Calculated properties

With LAK on r2SCAN geometries, we obtain for a Ga atom (bonded to 5 O at 1.89 to 1.98 Å) in amorphous InGaZnO4 (cooled at 3 K/ps) (defect-free, quenched sample 7) (remark: such values missed their lab check; a learned potential made the glass) a quadrupole coupling C_Q of ⁷¹Ga of -14.7 MHz.

With HSE06 on r2SCAN geometries, we obtain for a Ga atom (bonded to 4 O; to 5 O without the defect; 3.14 Å from the defect) at an O vacancy holding two H (charge 0; as two H on metals; the missing O was bonded to 3 Ga; nearest metals Ga at 1.7 Å, Ga at 1.9 Å, Ga at 2.1 Å, Ga at 2.9 Å and Ga at 3.2 Å) in a-Ga2O3 (remark: such values missed their lab check; a learned potential made the glass) a quadrupole coupling C_Q of ⁷¹Ga of 22.1 MHz.

Calculations on a Ga atom (bonded to 5 O; 3.64 Å from the defect) at an O vacancy (charge 0; the missing O was bonded to 4 Ga; nearest metals Ga at 1.8 Å, Ga at 2.1 Å, Ga at 2.3 Å, Ga at 2.3 Å and Ga at 3.2 Å) in amorphous InGaO_x (In/Ga = 1/2) with LAK on r2SCAN geometries (remark: such values missed their lab check; a learned potential made the glass) yield a quadrupole coupling C_Q of ⁷¹Ga of -15.9 MHz.

With r²SCAN, we obtain for a Ga atom (bonded to 4 O; 3.75 Å from the defect) at an O vacancy (charge +2; the missing O was bonded to 4 In; nearest metals In at 2.3 Å, In at 2.3 Å, In at 2.5 Å, In at 2.6 Å and Ga at 3.7 Å) in amorphous phase of In-Ga-Zn-O with 4:1:1 cation stoichiometry (remark: such values missed their lab check; a learned potential made the glass) a quadrupole coupling C_Q of ⁷¹Ga of 16.1 MHz and a field-gradient asymmetry η of 0.24.

With r²SCAN, we obtain for a Ga atom (bonded to 5 O at 1.82 to 2.10 Å) in amorphous phase of In-Ga-Zn-O with 1:2:1 cation stoichiometry (defect-free, melt-quenched sample 1) (remark: such values missed their lab check; a learned potential made the glass) a quadrupole coupling C_Q of ⁷¹Ga of -19.0 MHz and a field-gradient asymmetry η of 0.42.

Calculations on a Ga atom (bonded to 4 O; 3.66 Å from the defect) at interstitial H (charge -1; as H on metal; nearest metals Zn at 1.7 Å, Ga at 1.7 Å, Ga at 3.1 Å, Ga at 3.4 Å and Zn at 3.5 Å) in amorphous phase of In-Ga-Zn-O with 2:2:1 cation stoichiometry with HSE06 on r2SCAN geometries (remark: such values missed their lab check; a learned potential made the glass; usually not the lowest form at this charge) yield a quadrupole coupling C_Q of ⁷¹Ga of 16.7 MHz.

With LAK on r2SCAN geometries, we obtain for a Ga atom (bonded to 4 O; 3.27 Å from the defect) at interstitial H (charge +1; as a hydroxyl; nearest metals Ga at 2.5 Å, In at 2.6 Å, Zn at 2.7 Å, Ga at 2.9 Å and Ga at 3.3 Å) in amorphous phase of In-Ga-Zn-O with 1:3:2 cation stoichiometry (remark: such values missed their lab check; a learned potential made the glass) a quadrupole coupling C_Q of ⁷¹Ga of 17.4 MHz.

Calculations on a Ga atom (bonded to 4 O at 1.82 to 1.90 Å) in amorphous GaZnO_x (Ga/Zn = 5/1) (defect-free, melt-quenched sample 2) with LAK on r2SCAN geometries (remark: such values missed their lab check; a learned potential made the glass) yield a quadrupole coupling C_Q of ⁷¹Ga of -23.1 MHz.

With LAK on r2SCAN geometries, we obtain for a Ga atom (bonded to 4 O at 1.80 to 1.86 Å) in amorphous phase of In-Ga-Zn-O with 3:1:1 cation stoichiometry (defect-free, melt-quenched sample 2) (remark: such values missed their lab check; a learned potential made the glass) a quadrupole coupling C_Q of ⁷¹Ga of 25.5 MHz.

With HSE06 on r2SCAN geometries, we obtain for a Ga atom (bonded to 4 O at 1.80 to 1.90 Å) in amorphous InGaO_x (In/Ga = 3/1) (defect-free, melt-quenched sample 3) (remark: such values missed their lab check; a learned potential made the glass) a quadrupole coupling C_Q of ⁷¹Ga of 21.2 MHz.

Calculations on a Ga atom (with a share of the trapped electrons; neighbours O at 1.86, 1.89 and 1.94 Å; nearest metal In at 2.69 Å; 1.48 Å from the defect) at an O vacancy holding one H (charge -1; as H on metal; the missing O was bonded to 1 In, 1 Ga and 2 Zn; nearest metals Ga at 1.5 Å, In at 1.9 Å, Zn at 2.2 Å, In at 3.0 Å and In at 3.6 Å) in amorphous phase of In-Ga-Zn-O with 2:1:2 cation stoichiometry with r²SCAN (remark: such values missed their lab check; a learned potential made the glass; metals trap two of the electrons, and in HSE06 such forms are almost never as stable as charge +1; the sign means little, as η is near 1) yield a quadrupole coupling C_Q of ⁷¹Ga of -15.3 MHz and a field-gradient asymmetry η of 0.91.

With LAK on r2SCAN geometries, we obtain for a Ga atom (bonded to 4 O; 3.57 Å from the defect) at interstitial H (charge -1; as H on metal; nearest metals Zn at 1.6 Å, Zn at 1.7 Å, Zn at 2.9 Å, Ga at 3.0 Å and Zn at 3.2 Å) in amorphous GaZnO_x (Ga/Zn = 1/2) (remark: such values missed their lab check; a learned potential made the glass; usually not the lowest form at this charge; the sign means little, as η is near 1) a quadrupole coupling C_Q of ⁷¹Ga of 20.6 MHz.